Calculated properties

| compound | system | method | remark | core-level W 4f7/2 binding-energy shift (relative to W bonded to O and 4 Cl in gaseous WOCl4, after adding the adsorbate-free surface's work function) [eV] |
|---|---|---|---|---|
| pristine RuAl (110) facet | W atom (bonded to O and 4 Cl, and to 2 Ru of the surface) of intact adsorbed WOCl4, coverage 1.00 × 10¹⁴ cm⁻² | RPBE ΔSCF on r²SCAN+rVV10 geometries | not checked against measurements; at best metastable, as a reacted form is lower; less sure for a transition metal in a compound | -5.03 |